{"formula": "Al5Ga3N8", "sg": "C222", "case": "+1.5% uniaxial strain along [100], other dimensions held", "xc": "HSE06", "calculated band gap [eV]": 3.6}
{"formula": "AlAuBaF6", "sg": "P312, #149", "case": "at 1.5 GPa", "xc": "GW (G0W0 from HSE06)", "calculated E_g^dir [eV]": 5.495}
{"formula": "Ag5Pt2Rh", "sg": "P3m1, #156", "xc": "PBEsol", "formation energy from the elements [eV per atom]": 0.1}
{"formula": "Pt2Se5TeV", "sg": "Cm, #8", "xc": "HSE06", "electronic DOS in a window of about ±0.2 eV centered on the Fermi energy [states/eV per atom]": 0.145, "spin polarization around the Fermi energy [%]": -10.16, "maximum atom-resolved spin moment [μ_B]": 1.322}
{"formula": "Ba2Bi2O7", "sg": "C2/m", "xc": "r2SCAN", "median photon energy hν for optical transitions [eV]": 6.365}
{"formula": "PS3F", "sg": "Pc", "case": "+1.2% biaxial strain in the (100) plane", "xc": "LDA", "effective mass of electrons [m0]": 1.74}
{"formula": "Fe3IrN", "sg": "Pm-3m, #221", "xc": "PBEsol+SOC", "magnetic moment per atom [Bohr magnetons per atom]": 1.4}
{"formula": "CaCu2O3", "sg": "Pmmn", "case": "-1.5% uniaxial strain along [100]", "xc": "optB88-vdW", "mean atomic volume [Å3/atom]": 13}
{"formula": "AgBaScSe3", "sg": "P21/m, #11", "xc": "HSE06", "calculated E_g^dir [eV]": 1.603}
{"formula": "LaOH", "sg": "R-3m", "xc": "r²SCAN+SOC", "calculated E_g^dir [eV]": 3.988}
{"formula": "CaGaPt2Y", "sg": "Imm2, #44", "xc": "PBEsol", "Debye temperature Θ_D from the average sound velocity [K]": 247.1}
{"formula": "Ga3Al5N7P", "sg": "P3m1", "xc": "r²SCAN+D3(BJ)", "remark": "doubtful: it includes the strain energy of another functional's geometry", "formation energy from the elements [eV per atom]": -1.1}